compound & symmetry & case & functional & remark & result \\
\hline
VMoGeSi$_{3}$ & Amm2, no. 38 & - & DFT-r2SCAN & - & lattice constant a 4.524 Å; unit-cell edge length b 4.530 Å; unit-cell edge length c 7.875 Å; ρ 6.252 g/cm3; ⟨d$_{NN}$⟩ 2.576 Å; minimum first-shell coordination distance d$_{min}$ of Mo 2.579 Å \\
ordered CdGe$_{0.5}$Si$_{0.5}$O$_{3}$ & R3, no. 146 & - & PET-OMat-S (machine-learned potential) & - & V/N 11.3 Å³ per atom \\
fcc scandium(II) hydride & - & - & rev-vdW-DF2 & - & electronic density of states near the Fermi level (within about 0.2 eV) 0.243 states/eV per atom; Fermi-surface average of v$_{F}$ 5.444 10⁵ m/s \\
Zr$_{3}$Ge$_{3}$N$_{8}$ & R3, no. 146 & +2.4% (0001) biaxial strain & r2SCAN+rVV10 & - & calculated minimum direct energy gap 1.449 eV \\
Zr$_{2}$Ti$_{2}$NbN$_{5}$ (zirconium titanium niobium nitride) & Immm, no. 71 & - & DFT-PBEsol & - & electronic density of states near the Fermi level (within about 0.2 eV) 0.403 states/eV per atom \\
EuIr$_{4}$P$_{4}$ (europium iridium phosphide) & P4$_{2}$/nmc, no. 137 & - & PBE+U & - & ΔH$_{f}$ -0.48 eV atom⁻¹ \\
MnNiTi2O6 & R3 & - & DFT-PBEsol & not the ground state & total magnetic moment per atom 0.69 μB per atom \\
InAl3P2As2 & Pmm2 & -1.6% uniaxial strain along [100] & GFN1-xTB (tight binding) & - & energy difference ΔE with respect to the unstrained lattice 1.327 meV atom⁻¹; σ$_{uniaxial}$ (tensile > 0) -1.211 GPa \\
Lu3ZrTe4 & Pm-3m & - & DFT-r2SCAN & - & V/N 26.8 Å³ per atom \\
Sc2TaNbO8 & P2 & +2.4% uniaxial strain along [100] & DFT-HSE06 & - & calculated minimum direct energy gap 5.210 eV \\
Sr$_{2}$MnFeO$_{6}$ (strontium manganese iron oxide) & P4/mmm, no. 123 & +1.5% (001) biaxial strain & DFT-PBE & - & calculated energy band gap 0.00 eV \\
FeNi2O4 & Fd-3m & -0.8% biaxial strain in the (001) plane & DFT-PBE & doubtful & V/N 9.5 Å³ per atom \\
intermetallic IrIn & Pm-3m, no. 221 & +2% (001) biaxial strain & PET-OMat-S (machine-learned potential) & - & energy difference ΔE with respect to the unstrained lattice 2.590 meV atom⁻¹; average in-plane normal stress (+ tensile, − compressive) 2.384 GPa \\
CuZnO$_{2}$ (copper zinc oxide) & P-4m2, no. 115 & - & DFT-PBE & without LO-TO splitting & highest phonon wavenumber at q = 0 (without LO–TO splitting) 487 cm⁻¹ \\
ordered YBiSe$_{1.5}$Te$_{1.5}$ & Cm, no. 8 & -1.5% (100) biaxial strain & MS2 & - & calculated energy band gap 1.15 eV \\
NiFeTiO$_{5}$ (nickel iron titanium oxide) & Amm2, no. 38 & - & DFT-PBEsol & - & total magnetic moment per atom 0.00 μB per atom \\
PbCl$_{2}$ (lead dichloride) & - & free-standing 2D crystal, uniaxial Δa/a$_{0}$ = +1% at fixed transverse dimensions, with a the shortest lattice vector & DFT-PBE & - & energy difference ΔE with respect to the unstrained lattice 0.304 meV atom⁻¹; σ$_{2D}$ (uniaxial, tensile positive) 0.173 N/m \\
ordered Hf$_{0.5}$Ti$_{0.5}$GeO$_{4}$ & C222, no. 21 & - & DFT-PBE & - & lattice constant a 5.360 Å; unit-cell edge length b 10.01 Å; unit-cell edge length c 5.365 Å; ρ 5.763 g/cm3; ⟨d$_{NN}$⟩ 1.937 Å \\
HfSnS$_{2}$Se$_{2}$ & - & free-standing 2D crystal, -3% in-plane uniaxial strain perpendicular to the shortest lattice vector & DFT-HSE06 & doubtful & ionization potential 6.31 eV \\
Pb$_{3}$Zn$_{2}$S$_{3}$Se$_{2}$ & R3m, no. 160 & - & DFT-PBEsol & - & ΔH$_{f}$ -0.43 eV atom⁻¹ \\
MnFeNi6 & P4/mmm & - & SevenNet-l3i5 (machine-learned potential) & - & second-order elastic constant C$_{44}$ 109.2 GPa \\
ordered Ge$_{0.375}$Si$_{0.625}$ & Pmm2, no. 25 & +1.5% (001) biaxial strain & SevenNet-0 (machine-learned potential) & - & energy difference ΔE with respect to the unstrained lattice 3.627 meV atom⁻¹; average in-plane normal stress (+ tensile, − compressive) 1.784 GPa \\
ZrTiS4 & P4/nbm & started as Pban & DFT-PBE & - & ρ 3.732 g/cm3; ⟨d$_{NN}$⟩ 2.397 Å; lattice constant a 6.297 Å; unit-cell edge length c 6.000 Å; shortest interatomic distance involving Ti 2.339 Å \\
ordered In$_{0.5}$Al$_{0.5}$P & R3m, no. 160 & - & DFT (LDA) & - & electron band mass 0.35 m₀ \\